Task: estimate the DFT-PBEsol result for Sn3Si2CGe4 in Imm2.
Answer: volume 22.3 Å³/atom

Task: estimate the DFT (LDA) result for the (0 1 0) surface plane of monoclinic AlIn₄P₃As₂ in No. 8 (6.2 Å thick).
Answer: electron affinity 4.83 eV

Task: estimate the DFT-PBEsol result for Ni2Ge in P63/mmc.
Answer: lattice constant a 3.972 Å, lattice constant c 5.007 Å, density 9.223 g/cm³, mean distance to the nearest neighbour 2.363 Å and shortest distance between two atoms 2.293 Å
In the lab, it shows a = 3.95, c = 5.04 Å (NiAs type, composition may deviate from nominal).

Q: What does DFT-PBE give for the (11-20) surface of MnCoPb in P63/mmc (4.5 Å film)?
A: The mean distance to the nearest neighbour is 2.546 Å, the distance between the film's outermost nuclei is 3.652 Å and the shortest distance between two atoms is 2.500 Å.

Task: estimate the HSE03 result for the (11-20) surface of Hg2SSe in P3m1 (8.7 Å film).
Answer: electron affinity 4.63 eV

Task: estimate the DFT-PBEsol result for Bi_Sn (6-fold site) in orthorhombic Sn₃GeSi₂N₈ in No. 44 (1 out of 6).
Answer: lattice constant a 5.989 Å, lattice constant b 6.174 Å, lattice constant c 8.549 Å, mean distance from the doped site to its 6 nearest neighbours 2.223 Å and change in volume per atom 2.643 %

Q: What does DFT-PBEsol give for the (100) surface of ZrVNi4 in C2/m (11.7 Å film)?
A: The density of states within about 0.2 eV of the Fermi level is 0.794 states/eV per atom.

Task: estimate the r2SCAN+rVV10 result for the (010) surface of NbVO5 in Cm (9.2 Å film).
Answer: surface energy 0.84 J/m2

Q: What does SevenNet-0+D3(BJ) (machine-learned potential) give for a sheet of SnPtS2Se2 in C2/m (2 layers)?
A: The cleavage energy is 0.41 J/m2.

Q: What does rev-vdW-DF2 give for a neutral Ga vacancy (site 1 of 3) in InGa3AlP5 in R3m (40-atom cell, from the pure elements) (remark: doubtful: it includes the strain energy of another functional's geometry)?
A: The defect formation energy is 3.97 eV.

Task: estimate the HSE06@PBE result for the (112̄0) surface plane of trigonal Y₃C₂Br in No. 164 (7.2 Å thick).
Answer: ionization energy 2.94 eV

Q: What does revPBE give for a film, in (110) orientation, of AlP (around 8 angstroms thick, outermost phosphorus swapped out for antimony)?
A: The ionization energy is 4.27 eV.